First-principles data

Q: What does LC-ωPBE-D3(BJ)/SMD//B3LYP-D4 give for the oxidation of the Si–Si bond in the silicon cluster model SiH(SiH₃)₂-SiH₃ by ClO⁻ in aqueous solution (3 additional explicit water molecules, 1 M etchant, stepwise oxidation, alternative to the lowest pathway found) (remark: this method missed its lab check; the vibrations don't confirm a saddle)?
A: The largest free energy barrier at 25 °C measured from the reactants or any preceding minimum is 77.9 kJ mol⁻¹.

Q: What does ωB97M-V/C-PCM//B3LYP-D4 give for the breaking of the Si-Ge bond in a cluster model of SiGe, Si(SiH₃)₂(OH)-GeH₃, on reaction with HF₂⁻ in the aqueous phase (with 3 extra explicit water molecules and 1 M etchant, via an associative route) (remark: this method missed its lab check; rough, as its top isn't a saddle; ωB97M-V's barriers for Ge and SiGe are far above those from measured etch rates)?
A: The largest free energy barrier at 25 °C measured from the reactants or any preceding minimum is 60.6 kJ mol⁻¹ and the decadic logarithm of the Eyring–Polanyi rate per bond in s⁻¹ at 25 °C with etchant at 1 mol dm⁻³ is 2.2.

Q: What does ωB97M-V/C-PCM//B3LYP-D4 give for acid hydrolysis of the Zr–O bond in the ZrO₂ cluster model Zr(OH)₂F-OZr(OH)₃ by aqueous H₃O⁺ (hydrolysis reaction, 3 additional explicit waters, etchant concentration 1 mol/L) (remark: this method missed its lab check; the metal has fewer neighbors than in many solids, so may react far more easily than its film; the metal may hold too few waters; ωB97M-V's barriers on metals are below measured ones; forms with a further bridge, which can be much lower, were left out)?
A: The largest free energy barrier at 25 °C measured from the reactants or any preceding minimum is 68.2 kJ mol⁻¹ and the decadic logarithm of the Eyring–Polanyi rate per bond in s⁻¹ at 25 °C with etchant at 1 mol dm⁻³ is 0.9.

Q: What does ωB97M-V/SMD//B3LYP-D4 give for the attack of H₂SO₄(aq) that breaks the Si–N bond of Si(NH₂)₃-NH₂ (a cluster representing silicon nitride) (associative route in 1 M pre-associated etchant with 3 extra explicit solvent waters) (remark: this method missed its lab check; ωB97M-V's Si-N barriers are far below those from measured etch rates)?
A: The ΔG‡(25 °C, largest rise from reactants or any earlier minimum, incl. off-path) is 43.5 kJ mol⁻¹ and the log10 of the Eyring rate constant per bond (s⁻¹) at 25 °C and 1 M preassociated etchant is 5.2.

Q: What does PBE0-D3(BJ)/SMD//B3LYP-D4 give for Y–O bond cleavage in Y(OH)F(H₂O)-OY(OH)₂(H₂O) (a cluster model of Y₂O₃) by HF together with H₃O⁺ in aqueous solution (via initial addition of the incoming ligand to the metal, 1 M etchant as a preformed complex, 3 added explicit waters) (remark: this method missed its lab check; rough, as its top isn't a saddle; the metal has fewer neighbors than in many solids, so may react far more easily than its film; the metal may hold too few waters; ωB97M-V's barriers on metals are below measured ones; forms with a further bridge, which can be much lower, were left out)?
A: The largest free energy barrier at 25 °C measured from the reactants or any preceding minimum is 39.7 kJ mol⁻¹ and the log10 of the Eyring rate constant per bond (s⁻¹) at 25 °C and 1 M preassociated etchant is 5.8.

Q: What does ωB97M-V/C-PCM//B3LYP-D4 give for the aqueous cleavage of the Si-O bond of Si((CH2)3NH2)(OH)2-OSiH3 (a cluster model of a low-k film or a silane's monolayer) by F⁻ (with 3 extra explicit water molecules and 1 M etchant, via an associative route) (remark: this method missed its lab check)?
A: The largest free energy barrier at 25 °C measured from the reactants or any preceding minimum is 68.6 kJ mol⁻¹ and the decadic logarithm of the Eyring–Polanyi rate per bond in s⁻¹ at 25 °C with etchant at 1 mol dm⁻³ is 0.8.

Task: estimate the PBE0-D3(BJ)/SMD//B3LYP-D4 result for HBr-induced splitting of Ga(OH)₂(H₂O)-OGa(OH)₂(H₂O) (Ga₂O₃ model cluster) at its Ga–O bond under aqueous conditions (via initial addition of the incoming ligand to the metal, 1 M etchant as a preformed complex, 3 added explicit waters) (remark: this method missed its lab check; the metal has fewer neighbors than in many solids, so may react far more easily than its film; the metal may hold too few waters; ωB97M-V's barriers on metals are below measured ones; forms with a further bridge, which can be much lower, were left out).
Answer: largest free energy barrier at 25 °C measured from the reactants or any preceding minimum 38.6 kJ mol⁻¹ and log10 of the Eyring rate constant per bond (s⁻¹) at 25 °C and 1 M preassociated etchant 6.0

Task: estimate the LC-ωPBE-D3(BJ)/SMD//B3LYP-D4 result for the aqueous oxidation of the Si-Si bond of Si(SiH3)2(OH)-SiH3 (a cluster model of silicon) by H2O2 with HF (3 further explicit waters, etchant at 1 mol/L, its parts already together, an alternative to the lowest path found, multistep oxidation) (remark: this method missed its lab check).
Answer: largest free energy barrier at 25 °C measured from the reactants or any preceding minimum 121.7 kJ mol⁻¹

Task: estimate the ωB97M-V/SMD//B3LYP-D4 result for Si-Br bond cleavage in Si(SiH₃)₃-Br (cluster model of halogen-etched Si) by aqueous HF₂⁻ (with 3 extra explicit water molecules and 1 M etchant, via an associative route) (remark: this method missed its lab check; rough, as its top isn't a saddle).
Answer: largest free energy barrier at 25 °C measured from the reactants or any preceding minimum 49.3 kJ mol⁻¹ and decadic logarithm of the Eyring–Polanyi rate per bond in s⁻¹ at 25 °C with etchant at 1 mol dm⁻³ 4.2

Task: estimate the LC-ωPBE-D3(BJ)/SMD//B3LYP-D4 result for the reaction Al(OH)₂(H₂O)-NHAl(OH)₂(H₂O) + HO₂⁻ (aq, Al-N cleavage, anion O-O bond kept, AlN cluster model) (with 3 extra explicit water molecules and 1 M etchant, route where the new group first attaches to the metal) (remark: this method missed its lab check; the metal has fewer neighbors than in many solids, so may react far more easily than its film; the metal may hold too few waters; ωB97M-V's barriers on metals are below measured ones; forms with a further bridge, which can be much lower, were left out).
Answer: largest free energy barrier at 25 °C measured from the reactants or any preceding minimum 72.1 kJ mol⁻¹ and decadic logarithm of the Eyring–Polanyi rate per bond in s⁻¹ at 25 °C with etchant at 1 mol dm⁻³ 0.2

Task: estimate the LC-ωPBE-D3(BJ)/SMD//B3LYP-D4 result for the aqueous oxidation of the Si-Si bond of SiH3-SiH3 (a cluster model of silicon) by H2O2 (3 additional explicit water molecules, 1 M etchant, stepwise oxidation, alternative to the lowest pathway found) (remark: this method missed its lab check).
Answer: largest free energy barrier at 25 °C measured from the reactants or any preceding minimum 158.4 kJ mol⁻¹

Task: estimate the PBE0-D3(BJ)/SMD//B3LYP-D4 result for the aqueous cleavage of the Si-O bond of Si(CH3)2(OH)-OSiH3 (a cluster model of a low-k organosilicate) by HF with H3O⁺ (3 further explicit waters, etchant at 1 mol/L, its parts already together, direct path with no adduct) (remark: this method missed its lab check).
Answer: largest free energy barrier at 25 °C measured from the reactants or any preceding minimum 86.2 kJ mol⁻¹ and log10 of the Eyring rate constant per bond (s⁻¹) at 25 °C and 1 M preassociated etchant -2.3